formula  symmetry  theory  result  experiment
HgZn2O3  C2/c  r²SCAN  ρ_calc 7.57 g/cc; energy relative to the most stable decomposition products 43 meV/atom; crystal binding energy relative to isolated atoms 3.17 eV/atom  -
Sn4C  Pmma  r²SCAN  ρ_calc 6.31 g/cc; energy relative to the most stable decomposition products 359 meV/atom; crystal binding energy relative to isolated atoms 3.77 eV/atom; density of states at the Fermi energy 0.44 per eV per atom  -
Ga3WN5  P3m1  r²SCAN  ρ_calc 7.99 g/cc; energy relative to the most stable decomposition products 111 meV/atom; crystal binding energy relative to isolated atoms 4.97 eV/atom; density of states at the Fermi energy 0.02 per eV per atom  -
LaAg5In2  Cm  r²SCAN  ρ_calc 8.85 g/cc; energy relative to the most stable decomposition products 14 meV/atom; crystal binding energy relative to isolated atoms 3.13 eV/atom; density of states at the Fermi energy 0.43 per eV per atom  -
Fe7Co2Be3  Immm  r²SCAN  ρ_calc 7.00 g/cc; energy relative to the most stable decomposition products 143 meV/atom; crystal binding energy relative to isolated atoms 4.49 eV/atom; density of states at the Fermi energy 0.54 per eV per atom  -
WMnCo2  P3m1  r²SCAN  ρ_calc 11.93 g/cc; energy relative to the most stable decomposition products 200 meV/atom; crystal binding energy relative to isolated atoms 5.08 eV/atom; density of states at the Fermi energy 0.93 per eV per atom  -
CaAl2HfO6  Pmn21  r²SCAN  ρ_calc 6.25 g/cc; crystal binding energy relative to isolated atoms 6.71 eV/atom  -
ZnSnS  P21  r²SCAN+rVV10  ρ_calc 5.05 g/cc; energy relative to the most stable decomposition products 76 meV/atom; crystal binding energy relative to isolated atoms 3.32 eV/atom; density of states at the Fermi energy 0.06 per eV per atom  -
LiCa3RuO6  R-3c  r²SCAN  ρ_calc 4.11 g/cc; energy relative to the most stable decomposition products -31 meV/atom; crystal binding energy relative to isolated atoms 5.35 eV/atom  -
RuIrO5  Pmn2_1  r²SCAN+rVV10  ρ_calc 7.84 g/cc; energy relative to the most stable decomposition products 25 meV/atom; crystal binding energy relative to isolated atoms 5.03 eV/atom; density of states at the Fermi energy 0.30 per eV per atom  -
Sn2TaO6  P2/c  r²SCAN+rVV10  ρ_calc 7.65 g/cc; energy relative to the most stable decomposition products 55 meV/atom; crystal binding energy relative to isolated atoms 5.91 eV/atom  -
MoSbS4  P3  r²SCAN+rVV10  ρ_calc 4.54 g/cc; energy relative to the most stable decomposition products 61 meV/atom; crystal binding energy relative to isolated atoms 4.09 eV/atom; density of states at the Fermi energy 0.23 per eV per atom  -
HoNiPb5  Pm  r²SCAN  ρ_calc 10.92 g/cc; energy relative to the most stable decomposition products 26 meV/atom; density of states at the Fermi energy 0.63 per eV per atom  -
Co3B2  P4/mbm  r²SCAN  ρ_calc 7.91 g/cc; energy relative to the most stable decomposition products 116 meV/atom; crystal binding energy relative to isolated atoms 5.43 eV/atom; density of states at the Fermi energy 0.55 per eV per atom  -
Hf3B  P6_3/mcm  r²SCAN  ρ_calc 12.08 g/cc; energy relative to the most stable decomposition products 166 meV/atom; crystal binding energy relative to isolated atoms 6.55 eV/atom; density of states at the Fermi energy 0.55 per eV per atom  -
IrAlH6  P312  r²SCAN  ρ_calc 4.54 g/cc; energy relative to the most stable decomposition products 29 meV/atom; crystal binding energy relative to isolated atoms 3.32 eV/atom  -
B2 VFe  -  r²SCAN  ρ_calc 7.01 g/cc; crystal binding energy relative to isolated atoms 4.71 eV/atom; density of states at the Fermi energy 0.804 per eV per atom  -
Cu4WO5  C2  r²SCAN  ρ_calc 6.62 g/cc; energy relative to the most stable decomposition products 42 meV/atom; crystal binding energy relative to isolated atoms 4.97 eV/atom  -
AgBi3  Im-3m  r²SCAN+rVV10  ρ_calc 10.24 g/cc; energy relative to the most stable decomposition products 233 meV/atom; crystal binding energy relative to isolated atoms 2.47 eV/atom; density of states at the Fermi energy 0.49 per eV per atom  -
VGaSi2  P4_2/mnm  r²SCAN  ρ_calc 4.50 g/cc; energy relative to the most stable decomposition products 369 meV/atom; crystal binding energy relative to isolated atoms 4.19 eV/atom; density of states at the Fermi energy 0.38 per eV per atom  -
beta-tin germanium  I4_1/amd  r²SCAN  ρ_calc 6.46 g/cc; crystal binding energy relative to isolated atoms 3.52 eV/atom; density of states at the Fermi energy 0.356 per eV per atom  Ge (diamond, Fd-3m): cohesive energy = 3.9 eV per atom; Ge (α, Fd-3m): density = 5.32 g/cm³
CaAl5P3  R3m  r²SCAN  ρ_calc 2.25 g/cc; energy relative to the most stable decomposition products 160 meV/atom; crystal binding energy relative to isolated atoms 3.87 eV/atom; density of states at the Fermi energy 0.07 per eV per atom  -
Th3Zr2Sb2S  P4/mmm  r²SCAN  ρ_calc 9.01 g/cc; energy relative to the most stable decomposition products 89 meV/atom; crystal binding energy relative to isolated atoms 5.67 eV/atom; density of states at the Fermi energy 0.86 per eV per atom  -
Mn3FeGe3  C2/m  r²SCAN  ρ_calc 6.96 g/cc; energy relative to the most stable decomposition products 47 meV/atom; crystal binding energy relative to isolated atoms 3.83 eV/atom; density of states at the Fermi energy 0.31 per eV per atom  -